Computed values

According to r2SCAN+rVV10, the reaction [C11H19O2]* + RuO4 → [C11H19O2]O2RuO2* at a full inhibitor layer of 2,2,6,6-tetramethyl-3,5-heptanedione (enol) (bound by Hthd + NH2* → C11H19O2* + NH3; 1.7 per nm²), less one molecule per cell, on amorphous Si3N4 with 4.3 NH2 and 4.3 NH per nm² (1.16 nm² cell) (remark: not checked against measurements; its edge-sharing tetrahedra may be unusually reactive; one patch of a glass that a learned potential made; the reference layer relaxed to a lower form; the slab has a lower form) has a transition-state energy (relative to the separated reactants) of -0.28 eV, an activation barrier (from the adsorbed state) of 0.51 eV and a reaction energy (from the separated reactants to the adsorbed products) of -1.49 eV.

At the r2SCAN on r2SCAN+rVV10 geometries level, the reaction Si-O + H2O → Si-OH + H-O of one molecule with one Si-O bond in densified non-crystalline SiO2 (minimum encountered when sampling such bonds) (remark: barely checked against measurements; the glass is a bond-switching model; probably about 0.2 eV too low, to judge by coupled cluster on molecules) shows a transition-state energy (relative to the free gas and the empty glass) of 0.23 eV.

According to r2SCAN+rVV10, the reaction [C7H5O]* + Mo(CO)6 → [C7H5O]Mo(CO)5* + CO at a full inhibitor layer of benzaldehyde (bound by benzaldehyde → C7H5O* + ½ H2; 2.0 per nm²) on clean tungsten (110) surface (supercell area of 1.48 nm²) (remark: not checked against measurements) has a transition-state energy (relative to the separated reactants) of 0.77 eV, an activation barrier (from the adsorbed state) of 1.45 eV, a reaction energy (from the separated reactants to the adsorbed products) of 0.09 eV and a reaction energy (from the separated reactants to the separated products) of 0.28 eV.

According to optB88-vdW//r2SCAN+rVV10, the reaction HfCp(NMe2)3 → Hf(C5H5)(NMe2)2* + NMe2* (HfCp(NMe2)3 = (cyclopentadienyl)tris(dimethylamido)hafnium) at a full inhibitor layer of methanesulfonic acid (bound by MeSO3H → CH3SO3* + ½ H2; 5.7 per nm²) on clean ruthenium (0001) surface (supercell area of 1.57 nm²) (remark: not checked against measurements; a structure isn't fully relaxed; an inhibitor lifts off the surface, over an unknown barrier; from a constrained structure, not a true saddle; includes a rearrangement of the surface; its electronic state is in doubt; the inhibitors move aside, over an unknown barrier) has a transition-state energy (relative to the separated reactants) of 3.31 eV, an activation barrier (from the adsorbed state) of 4.22 eV and a shift of the transition-state energy by the inhibitor (inhibited less uninhibited surface, each at its best site) of 5.01 eV.